Simulation summary

OH on a suspended single layer of WSe2, non-dissociative adsorption, θ = 0.66 nm⁻²; HSE06-D3//r²SCAN+rVV10 (remark: not checked against measurements); adsorption energy (negative if bound) -0.42 eV
O vacancy near the amorphous HfO2/amorphous In3GaZn2O8 interface, 0.5 Å into the amorphous In3GaZn2O8 from interface 2, total charge +1, reaction: H in the O vacancy → the vacancy + H on a nearby anion; HSE06 (remark: one path at one site in one model; the products have a lower arrangement; not checked against measurements); barrier height for the reverse reaction 0.47 eV; energy of reaction (final minus initial state) 0.94 eV
pristine Rh(111), Al atom (in C4H10AlO; bonded to O and C, and to 2 Rh of the surface) of reacted AlMe2(OiPr) (split into C4H10AlO (on Rh) and CH3 (on Rh)), areal coverage of 1.01 per square nanometer; r²SCAN ΔSCF on r²SCAN+rVV10 geometries (remark: not checked against measurements; other products may be lower); core-level Al 2p3/2 binding-energy shift (relative to Al bonded to O and 2 C in gaseous AlMe2(OiPr), after adding the adsorbate-free surface's work function) -1.97 eV; initial-state part of the Al 2p3/2 shift (relative to Al bonded to O and 2 C in gaseous AlMe2(OiPr), after adding the adsorbate-free surface's work function) 1.12 eV; final-state (screening) part of the Al 2p3/2 shift (relative to Al bonded to O and 2 C in gaseous AlMe2(OiPr), after adding the adsorbate-free surface's work function) -3.09 eV
gaseous IrMeF2⁻, anion of: difluoro(methyl)iridium; ωB97M-V//ωB97X-D3(BJ); ground-state spin multiplicity (2S + 1) 2